compound  system  functional  remark  Hirshfeld charge of the platinum atom in the product [e]
the gas-phase oxidative addition PtCl2(CO) + HCl → PtHCl3(CO)  -  ωB97X-D3(BJ)  -  0.50
vapor-phase oxidative addition (OA) step Pt(PF3)3 + SiH4 → PtH(SiH3)(PF3)3  -  ωB97X-D3(BJ)  -  0.05
the gas-phase oxidative addition Pt(acac)2 + HCl → PtH(acac)2Cl  acac: acetylacetonate  ωB97X-D3(BJ)  a species has a lower, rearranged form  0.58
vapor-phase oxidative addition (OA) step PtCl2(CO)2 + SiH4 → PtH(SiH3)Cl2(CO)2  -  ωB97X-D3(BJ)  -  0.34